DFT results

1. Lu2ScAuO6 (P-1): GGA-PBEsol mean electron effective mass 1.77 electron masses